## gas-phase ligand exchange Ir(EtCp)(cod) + AlH3 → IrH(cod) + AlH2(EtCp), cod: 1,5-cyclooctadiene
PBE0-D3(BJ) on a saddle from the learned potential OrbMol-v2 results
remark: not checked against measurements; DFT didn't confirm this saddle
transition-state electronic energy relative to the separated reactants (singlet path, step 2 of 2): -81.2 kJ/mol

## bimolecular oxidative-addition reaction between Ru(C6H6)(g) and HF(g) producing RuH(C6H6)F(g)
r²SCAN-D4 on a saddle from the learned potential OrbMol-v2 results
remark: not checked against measurements; DFT didn't confirm this saddle
transition-state electronic energy relative to the separated reactants (singlet path): 22.9 kJ/mol

## gas-phase oxygen transfer Cu(hfac) + N2O → CuO(hfac) + N2, hfac: hexafluoroacetylacetonate
ωB97M-V on a saddle from the learned potential OrbMol-v2 results
remark: not checked against measurements; DFT didn't confirm this saddle; a far lower saddle may exist
transition-state electronic energy relative to the separated reactants (triplet path, step 1 of 2): 166.5 kJ/mol

## the gas-phase oxidative addition RhCl(CO)2 + Cl2 → RhCl3(CO)2
PBE0-D3(BJ) on a saddle from the learned potential OrbMol-v2 results
remark: not checked against measurements; DFT didn't confirm this saddle
transition-state electronic energy relative to the separated reactants (singlet path): -26.0 kJ/mol